tetragonal Be₄CdS₅ (I-4m2)
functional: GGA-PBEsol
hole conductivity effective mass (directional harmonic mean): 0.605 mₑ
Voigt–Reuss–Hill shear modulus: 47.87 GPa
E_Hill: 121.7 GPa
elastic tensor component C11: 161.2 GPa
elastic tensor component C12: 32.23 GPa

RuPtAl2 (P4/mmm)
functional: r2SCAN meta-GGA
basal-plane ρλ: 21.64 10⁻¹⁶ Ω m²
ρλ product along [001]: 18.09 10⁻¹⁶ Ω m²

tetragonal Be₂SSe (P-4m2), biaxially strained by +2% in the (100) plane, cell otherwise fixed
functional: HSE06 hybrid DFT
computed Eg (direct): 3.680 eV

tetragonal Y₃PdZn₂ (P4/mmm)
functional: HSE06 hybrid DFT
remark: without LO-TO splitting
maximum zone-center phonon frequency (no LO-TO splitting): 171 cm-1

tetragonal Ti₃Pt₄ (I4/mmm), ε_[100] = +1.6%, uniaxial
functional: PET-MAD-S 1.6 (machine-learned potential)
remark: without LO-TO splitting
maximum zone-center phonon frequency (no LO-TO splitting): 248 cm-1

hexagonal CsNdS₂ (P6₃/mmc)
functional: SOGGA
maximum local spin moment: 2.904 μB

ScZr2ZnN (P4/mmm)
functional: DFT-LDA
ΔHf: -1.11 eV per atom

orthorhombic TiHfSi₂ (Pmc2₁)
functional: TPSS
ΔHf: -0.82 eV per atom